Computed values

crystal; system; theory; remark; Mo Bader charge (ground state) [e]; net Bader charge of the core-ionized molybdenum atom, core-hole charge included [e]
clean (110) surface of molybdenum; "surface Mo atom (bonded to 10 Mo, and to 2 C of the adsorbate; level with the adsorbate-free surface's top heavy atom) beside the adsorbed product of the step W(CO)6 → W(CO)5* + CO*, surface coverage 0.89 nm⁻²"; r2SCAN on r2SCAN+rVV10 geometries; the product may have lower forms; 0.37; -0.10